Relaxed structures from a DFT study of Ga on Si's site next to interstitial H in SiO2 (P3221)

They can include metastable forms and reference structures, such as a clean host or a free molecule. Learned potentials proposed many of the starting structures, and made any amorphous part.

A periodic cell (GaHO96Si47, charge -2), relaxed in r2SCAN:
145
Lattice="-12.2978 4.2601 0 -2.4596 -12.7802 0 7.3787 4.2601 10.8319" pbc="T T T"
Si -6.091 -10.499 0.011
Ga -13.327 -6.236 0.003
Si -1.151 -2 0.013
Si -8.654 -6.313 0.123
O -11.535 -6.144 0.238
O -7.089 -6.109 0.581
O -2.182 -5.987 0.634
O -9.533 -1.802 0.635
O -4.596 -1.735 0.638
O -7.087 2.541 0.613
O -4.66 -10.231 0.671
O -11.999 2.485 0.662
O -2.261 -11.303 1.086
O -7.047 -2.442 1.149
O -9.525 1.75 1.127
O -4.623 -6.766 1.159
O -12.006 -2.507 1.152
O -2.162 -2.505 1.176
O -4.652 1.764 1.157
O -9.499 -6.703 1.404
Si -3.609 -10.862 1.75
Si -6.106 -6.554 1.767
Si -1.172 -6.525 1.778
Si -11.2 -6.436 1.834
Si -8.511 -2.254 1.8
Si -3.626 -2.281 1.814
Si -10.968 1.991 1.801
Si -6.107 2.034 1.789
H -12.653 -6.047 2.188
O -1.693 -7.884 2.44
O -4.163 -3.676 2.421
O -11.469 0.581 2.417
O -6.638 0.648 2.421
O -1.847 0.602 2.409
O -11.399 -7.996 2.467
O -6.582 -7.932 2.46
O -8.942 -3.637 2.474
O -3.491 -9.756 2.947
O -6.055 -5.417 2.924
O -1.074 -5.4 2.945
O -3.596 -1.212 3.025
O 1.408 -1.194 2.994
O -8.478 -1.119 2.951
O -6.024 3.118 2.982
O -10.756 -5.424 3.108
Si -2.584 -8.594 3.574
Si -7.54 -8.522 3.618
Si -5.097 -4.307 3.586
Si -0.122 -4.267 3.581
Si -7.528 0.005 3.603
Si -2.674 -0.023 3.622
Si -9.935 4.242 3.588
Si -9.861 -4.26 3.656
O -3.547 -7.468 4.233
O -1.041 -3.092 4.195
O -8.446 -7.379 4.291
O -6.012 -3.162 4.254
O -10.772 -3.069 4.281
O -8.462 1.114 4.298
O -3.617 1.086 4.316
O 1.382 1.065 4.288
O -4.161 -4.967 4.728
O -6.55 -0.638 4.716
O -1.64 -9.17 4.755
O 0.79 -4.865 4.774
O -8.896 -4.805 4.846
O -1.679 -0.613 4.755
O -9.067 3.616 4.817
O -4.142 3.613 4.775
Si -3.604 -6.336 5.377
Si -8.472 -6.241 5.432
Si 1.358 -6.226 5.436
Si -6.067 -2.019 5.399
Si -1.134 -1.995 5.379
Si -3.634 2.24 5.446
Si 1.327 2.222 5.398
Si -8.549 2.244 5.453
O -6.992 -6.081 6.047
O -2.14 -6.046 5.995
O -4.602 -1.807 6.029
O 0.311 -1.74 6.046
O -7.088 2.499 6.088
O -2.166 2.461 6.076
O 2.777 2.473 6.063
O -9.532 -1.656 6.151
O -2.134 -2.544 6.516
O -4.562 -6.865 6.565
O 0.32 -6.75 6.563
O -7.094 -2.463 6.554
O 2.739 -2.532 6.61
O -4.628 1.779 6.63
O 0.312 1.766 6.58
O -7.03 6.071 6.603
Si -6.014 -6.596 7.219
Si -1.147 -6.509 7.185
Si -3.587 -2.315 7.189
Si 1.286 -2.228 7.241
Si -1.142 1.986 7.239
Si 3.796 2.019 7.224
Si -8.507 -2.209 7.284
Si -6.097 1.989 7.258
O -1.663 -7.894 7.832
O -4.058 -3.73 7.79
O 3.244 -7.871 7.873
O 0.694 -3.555 7.929
O -6.627 0.606 7.864
O -1.636 0.615 7.915
O 3.313 0.635 7.9
O -4.128 4.812 7.851
O -1.111 -5.387 8.344
O -3.496 -1.156 8.299
O -5.931 -5.494 8.369
O 1.382 -1.067 8.358
O -6.037 3.111 8.423
O -1.071 3.135 8.382
O 3.827 3.155 8.374
O 3.856 -5.388 8.471
Si 2.315 -8.497 9.034
Si -5.092 -4.228 8.96
Si 2.32 0.05 9.033
Si -5.064 4.239 9.037
Si -0.143 4.297 9.007
Si -0.241 -4.231 9.067
Si -2.595 -0.057 9.05
Si -7.533 0.058 9.11
O -6.089 -3.08 9.361
O 3.765 -2.995 9.577
O 1.386 1.225 9.627
O -1.074 5.45 9.631
O 1.369 -7.367 9.684
O -3.543 1.108 9.654
O -5.982 5.396 9.682
O -1.235 -3.183 9.762
O 0.731 -4.877 10.186
O -4.19 -4.842 10.173
O -1.656 -0.655 10.207
O -4.119 3.613 10.186
O 5.685 3.623 10.19
O 0.8 3.706 10.183
O 3.191 -0.553 10.252
O -6.658 -0.359 10.353
Si 3.734 -1.969 10.821
Si -3.613 2.216 10.82
Si 1.324 2.318 10.814
Si -1.172 6.579 10.798

A periodic cell (GaHO96Si47, charge +1, net moment 1 μB), relaxed in HSEsol:
145
Lattice="-12.3311 4.2716 0 -2.4662 -12.8149 0 7.3987 4.2716 10.8366" pbc="T T T"
Si -1.196 -1.942 0.043
O -4.691 -10.318 0.639
O -2.22 -6.057 0.625
O -7.118 -6.067 0.673
O -9.59 -1.769 0.677
O -4.669 -1.767 0.659
O -7.173 2.472 0.692
O -11.926 -5.94 0.759
O -12.136 2.754 0.783
H 0.144 0.438 1.009
O -9.552 -6.851 1.11
O -12.065 -2.486 1.12
O -7.122 -2.488 1.141
O -9.684 1.792 1.057
O -4.682 1.797 1.128
O -2.337 -11.401 1.155
O -4.658 -6.763 1.167
O -2.217 -2.459 1.169
Si -3.786 -10.85 1.836
Si -6.1 -6.541 1.83
Si -1.184 -6.518 1.764
Si -3.679 -2.273 1.82
Si -8.555 -2.238 1.812
Si -6.12 2.009 1.812
Si -11.069 2.062 1.807
Si -10.891 -6.596 1.911
O -1.621 -7.909 2.447
O 0.702 -3.587 2.393
O -11.515 -7.933 2.485
O -6.598 -7.921 2.486
O -4.179 -3.661 2.451
O -9.055 -3.62 2.473
O -6.587 0.629 2.48
O -1.881 0.644 2.502
O -3.433 -9.706 2.87
O -1.107 -5.387 2.91
O -6.026 3.146 2.946
O -10.876 -5.419 2.98
O -6.047 -5.409 2.971
O -3.63 -1.19 3.016
O -8.464 -1.119 2.965
O 1.436 -1.139 2.993
Si -7.542 -8.565 3.621
Si -2.558 -8.549 3.579
Si -5.091 -4.292 3.62
Si -0.166 -4.269 3.573
Si -9.952 -4.242 3.642
Si -7.515 -0.004 3.631
Si -2.73 -0.052 3.69
Si -9.974 4.254 3.666
O -3.528 -7.445 4.209
O -8.482 -7.427 4.264
O -10.918 -3.153 4.289
O -5.997 -3.162 4.313
O -1.066 -3.15 4.287
O -8.431 1.141 4.292
O 1.424 1.135 4.264
O -3.648 1.053 4.395
O -1.658 -9.199 4.739
O -4.146 -4.957 4.738
O 0.814 -4.919 4.671
O -1.679 -0.653 4.742
O -9.042 -4.928 4.763
O -6.58 -0.651 4.764
O -9.03 3.641 4.796
O -4.161 3.589 4.765
Si -8.547 -6.31 5.424
Si -3.629 -6.334 5.375
Si 1.312 -6.259 5.401
Si -6.081 -2.018 5.442
Si -1.133 -2.007 5.417
Si -8.526 2.256 5.446
Si 1.309 2.252 5.424
Si -3.668 2.24 5.487
O -2.192 -6.083 6.043
O -7.1 -6.074 6.067
O -4.633 -1.776 6.101
O -9.583 -1.734 6.073
O 0.318 -1.739 6.053
O -7.092 2.526 6.108
O -2.191 2.471 6.075
O 2.751 2.492 6.083
O -4.648 -6.874 6.495
O 0.282 -6.734 6.539
O 0.274 1.756 6.545
O -7.121 -2.46 6.587
O -2.136 -2.463 6.582
O 2.768 -2.491 6.575
O -7.113 6.038 6.563
O -4.649 1.834 6.691
Si -6.066 -6.589 7.187
Si -1.167 -6.525 7.199
Si -3.591 -2.267 7.224
Si -8.567 -2.202 7.234
Si 1.321 -2.229 7.219
Si -1.162 2.004 7.222
Si 3.777 2.015 7.228
Si -6.116 2.069 7.302
O -4.04 -3.686 7.823
O 0.791 -3.609 7.849
O -1.654 -7.895 7.879
O 3.252 -7.846 7.899
O -1.669 0.633 7.894
O -6.646 0.702 7.949
O 3.27 0.656 7.911
O -4.155 4.883 7.865
O -5.907 -5.473 8.328
O -1.085 -5.38 8.329
O 3.833 -5.346 8.382
O -3.526 -1.165 8.405
O 1.4 -1.108 8.372
O -1.053 3.141 8.354
O -6.068 3.212 8.437
O 3.877 3.158 8.355
Si 2.307 -8.507 9.015
Si -4.995 -4.313 8.951
Si -0.144 -4.258 8.981
Si -2.598 -0.01 9.037
Si 2.306 0.038 9.044
Si -0.133 4.28 9.014
Si 4.671 -4.149 9.059
Si -5.06 4.298 9.057
O -5.97 -3.19 9.529
O -1.07 -3.123 9.643
O 3.693 -2.987 9.591
O 1.346 -7.397 9.665
O -3.531 1.112 9.703
O 1.354 1.18 9.654
O -1.082 5.408 9.656
O -5.897 5.473 9.77
O 0.771 -4.895 10.144
O -4.098 -4.894 10.156
O -1.68 -0.646 10.204
O -4.107 3.63 10.163
O 0.779 3.663 10.187
O 5.688 3.687 10.194
O 3.193 -0.548 10.255
O -6.859 -0.387 10.354
Ga -6.177 -1.939 10.72
Si 1.251 -6.272 10.803
Si -1.13 -2.023 10.802
Si 3.709 -1.956 10.832
Si -3.621 2.258 10.831
Si 1.286 2.281 10.828
Si -1.187 6.522 10.807

A periodic cell (GaHO96Si47), relaxed in HSEsol:
145
Lattice="-12.3311 4.2716 0 -2.4662 -12.8149 0 7.3987 4.2716 10.8366" pbc="T T T"
Si -8.54 -6.306 0.019
Si -1.181 -1.962 0.032
O -7.069 -6.07 0.62
O -2.204 -6.056 0.615
O -4.692 -10.318 0.655
O -11.881 -5.933 0.721
O -9.577 -1.789 0.671
O -4.668 -1.767 0.664
O -7.17 2.501 0.676
O -12.122 2.713 0.768
H 0.167 0.473 0.945
O -2.307 -11.381 1.134
O -12.053 -2.465 1.138
O -9.665 1.788 1.064
O -4.691 1.799 1.129
O -9.478 -6.799 1.226
O -4.632 -6.774 1.175
O -7.116 -2.495 1.151
O -2.213 -2.47 1.154
Si -3.737 -10.852 1.816
Si -10.942 -6.524 1.847
Si -6.09 -6.538 1.807
Si -1.177 -6.51 1.767
Si -8.556 -2.258 1.821
Si -3.668 -2.271 1.817
Si -6.13 2.032 1.805
Si -11.05 2.065 1.812
O 0.73 -3.585 2.412
O -11.506 -7.909 2.462
O -6.599 -7.908 2.478
O -1.622 -7.883 2.466
O -4.161 -3.654 2.462
O -9.05 -3.629 2.492
O -1.843 0.646 2.499
O -6.61 0.653 2.469
O -3.416 -9.708 2.867
O -6.038 -5.401 2.946
O -1.113 -5.362 2.899
O -6.024 3.158 2.947
O -3.611 -1.176 2.999
O -8.467 -1.118 2.955
O 1.445 -1.126 2.985
O -10.833 -5.473 3.067
Si -2.549 -8.553 3.582
Si -7.545 -8.544 3.616
Si -5.087 -4.295 3.616
Si -0.16 -4.264 3.575
Si -7.525 0 3.62
Si -9.947 4.283 3.627
Si -9.946 -4.282 3.658
Si -2.711 -0.037 3.675
O -3.531 -7.462 4.223
O -8.466 -7.411 4.282
O -10.908 -3.167 4.295
O -5.991 -3.166 4.309
O -1.06 -3.139 4.283
O -8.443 1.132 4.297
O 1.427 1.127 4.272
O -3.636 1.069 4.37
O -1.654 -9.199 4.748
O -4.152 -4.973 4.736
O 0.799 -4.932 4.679
O -6.575 -0.652 4.739
O -8.988 -4.878 4.807
O -1.695 -0.651 4.754
O -9.028 3.643 4.776
O -4.156 3.598 4.753
Si -8.535 -6.286 5.431
Si -3.628 -6.346 5.381
Si 1.311 -6.276 5.397
Si -6.087 -2.016 5.432
Si -1.152 -2.009 5.423
Si 1.31 2.245 5.423
Si -8.546 2.262 5.438
Si -3.673 2.246 5.473
O -2.191 -6.084 6.046
O -7.083 -6.084 6.077
O -4.643 -1.77 6.095
O -9.59 -1.732 6.071
O 0.287 -1.732 6.077
O -7.118 2.521 6.119
O -2.206 2.469 6.087
O 2.739 2.487 6.107
O -4.637 -6.885 6.509
O 0.281 -6.74 6.543
O 0.262 1.757 6.541
O -7.132 -2.454 6.57
O -2.165 -2.493 6.568
O 2.737 -2.488 6.559
O -7.108 6.055 6.566
O -4.67 1.824 6.658
Si -6.059 -6.607 7.198
Si -1.164 -6.523 7.204
Si -3.614 -2.277 7.226
Si -8.573 -2.201 7.23
Si 1.304 -2.222 7.228
Si -1.169 2.002 7.229
Si 3.783 2.018 7.235
Si -6.127 2.049 7.295
O -4.089 -3.685 7.824
O -1.65 -7.893 7.889
O 3.246 -7.847 7.893
O 0.768 -3.588 7.878
O -1.67 0.636 7.911
O -6.646 0.679 7.94
O 3.293 0.655 7.927
O -4.149 4.854 7.856
O -5.916 -5.507 8.348
O -1.085 -5.378 8.332
O 3.808 -5.336 8.364
O -3.523 -1.163 8.389
O 1.407 -1.093 8.369
O -1.054 3.149 8.353
O -6.06 3.186 8.437
O 3.877 3.159 8.364
Si 2.318 -8.511 9.019
Si -5.06 -4.294 8.963
Si -0.16 -4.253 9.008
Si -0.136 4.286 9.021
Si 4.682 -4.179 9.067
Si -2.595 -0.028 9.053
Si 2.318 0.038 9.052
Si -5.052 4.274 9.052
O -6.069 -3.199 9.499
O 3.71 -2.996 9.587
O 1.358 -7.41 9.685
O -1.099 -3.151 9.696
O -3.532 1.099 9.708
O 1.368 1.183 9.659
O -1.076 5.422 9.659
O -5.897 5.448 9.759
O 0.777 -4.905 10.145
O -4.135 -4.882 10.154
O -1.663 -0.663 10.2
O -4.094 3.616 10.158
O 0.771 3.658 10.194
O 5.704 3.668 10.184
O 3.198 -0.56 10.261
O -6.86 -0.433 10.341
Ga -6.003 -1.922 10.723
Si 1.259 -6.275 10.816
Si 3.724 -1.972 10.829
Si -3.614 2.242 10.835
Si 1.285 2.278 10.835
Si -1.193 6.549 10.802

A periodic cell (GaHO96Si47, charge -2), relaxed in HSEsol:
145
Lattice="-12.3311 4.2716 0 -2.4662 -12.8149 0 7.3987 4.2716 10.8366" pbc="T T T"
Si -6.117 -10.542 0.011
Si -1.163 -2.021 0.012
Si -8.692 -6.349 0.133
O -11.599 -6.184 0.253
O -7.142 -6.133 0.608
O -7.139 2.537 0.636
O -4.711 -10.259 0.7
O -2.221 -6.022 0.663
O -9.589 -1.819 0.657
O -4.642 -1.745 0.665
O -12.067 2.491 0.691
O -2.299 -11.305 1.055
O -4.67 -6.778 1.135
O -12.067 -2.498 1.123
O -2.202 -2.506 1.147
O -7.099 -2.437 1.126
O -9.588 1.768 1.095
O -4.699 1.764 1.125
O -9.555 -6.716 1.4
Si -3.626 -10.867 1.747
Si -6.133 -6.554 1.769
Si -11.244 -6.455 1.838
Si -1.178 -6.529 1.78
Si -3.643 -2.272 1.815
Si -8.544 -2.244 1.801
Si -11.007 2.016 1.799
Si -6.131 2.049 1.786
H -12.709 -6.106 2.211
O -4.167 -3.651 2.449
O -11.488 0.617 2.439
O -1.835 0.645 2.438
O -11.399 -7.997 2.509
O -6.589 -7.916 2.49
O -1.664 -7.88 2.472
O -8.953 -3.611 2.505
O -6.651 0.682 2.45
O -3.473 -9.749 2.916
O -6.051 -5.401 2.897
O -1.051 -5.388 2.918
O -8.486 -1.091 2.923
O -10.802 -5.382 3.048
O -3.574 -1.189 3.001
O 1.434 -1.167 2.965
O -6.009 3.146 2.951
Si -7.539 -8.551 3.618
Si -2.562 -8.617 3.573
Si -9.884 -4.27 3.647
Si -5.096 -4.318 3.587
Si -0.101 -4.278 3.58
Si -7.535 0.004 3.605
Si -2.656 -0.021 3.624
Si -9.944 4.252 3.594
O -3.519 -7.507 4.249
O -1.015 -3.125 4.224
O -8.449 -7.439 4.32
O -6.003 -3.198 4.291
O -10.776 -3.099 4.317
O 1.41 1.044 4.314
O -8.461 1.086 4.337
O -3.597 1.058 4.35
O -1.638 -9.229 4.74
O -4.163 -5.014 4.698
O 0.809 -4.909 4.745
O -6.557 -0.677 4.684
O -1.659 -0.643 4.726
O -4.135 3.586 4.745
O -8.93 -4.87 4.807
O -9.097 3.583 4.805
Si -3.621 -6.369 5.372
Si -8.51 -6.282 5.43
Si 1.354 -6.254 5.441
Si -6.091 -2.037 5.404
Si -1.139 -2.013 5.381
Si -3.651 2.229 5.45
Si 1.319 2.209 5.403
Si -8.587 2.228 5.465
O -2.183 -6.067 6.026
O -7.053 -6.101 6.072
O -4.648 -1.811 6.062
O 0.282 -1.753 6.079
O -7.149 2.504 6.124
O -2.207 2.453 6.116
O 2.748 2.466 6.096
O -9.595 -1.665 6.187
O -4.615 -6.888 6.524
O 0.284 -6.754 6.538
O -7.148 -2.453 6.532
O -2.173 -2.536 6.487
O 2.712 -2.545 6.598
O -4.68 1.795 6.603
O 0.276 1.769 6.556
O -7.085 6.089 6.579
Si -6.039 -6.601 7.211
Si -1.161 -6.507 7.189
Si -3.603 -2.303 7.19
Si -1.152 2 7.249
Si 3.797 2.04 7.229
Si -8.539 -2.198 7.289
Si 1.281 -2.22 7.253
Si -6.126 2.012 7.263
O -4.052 -3.708 7.81
O -1.656 -7.878 7.863
O 3.269 -7.862 7.901
O -6.635 0.64 7.892
O 3.338 0.674 7.94
O -4.132 4.857 7.872
O 0.696 -3.522 7.977
O -1.626 0.645 7.958
O -5.909 -5.488 8.335
O -1.095 -5.371 8.321
O -3.481 -1.138 8.282
O 1.418 -1.042 8.337
O 3.861 3.196 8.345
O -6.031 3.143 8.406
O -1.044 3.165 8.36
O 3.891 -5.379 8.454
Si 2.342 -8.518 9.035
Si -5.082 -4.239 8.956
Si 2.345 0.054 9.044
Si -5.058 4.25 9.039
Si -0.126 4.31 9.011
Si -0.233 -4.241 9.08
Si -2.588 -0.061 9.06
Si -7.538 0.062 9.115
O -6.086 -3.112 9.374
O 3.794 -3.019 9.6
O 1.404 -7.408 9.712
O -3.535 1.085 9.683
O 1.41 1.207 9.658
O -5.969 5.385 9.715
O -1.057 5.443 9.657
O -1.227 -3.224 9.806
O -4.186 -4.881 10.149
O 0.735 -4.925 10.167
O -1.666 -0.699 10.198
O 3.209 -0.58 10.241
O -4.11 3.593 10.156
O 5.709 3.598 10.164
O 0.813 3.689 10.165
O -6.667 -0.386 10.34
Ga -5.977 -1.997 10.826
Si 3.735 -1.988 10.829
Si -3.629 2.209 10.821
Si 1.318 2.314 10.821
Si -1.183 6.584 10.797
